According to r²SCAN, tetragonal CuO (No. 131) (+1.5% shear strain between [001] and [100]) has a mean distance to the nearest neighbour of 1.935 Å, a shortest distance from O to its first shell of neighbours of 1.935 Å and a longest distance from O to its first shell of neighbours of 1.938 Å.